HfTiNiRh (F-43m, No. 216); DFT (r2SCAN); permittivity at 633 nm (ε1): -0.49; permittivity at 633 nm (ε2): 7.2
Zr<sub>2</sub>Au<sub>4</sub>Zn<sub>3</sub> (C2/m, No. 12); DFT (r2SCAN); permittivity at 633 nm (ε1): -0.35; permittivity at 633 nm (ε2): 23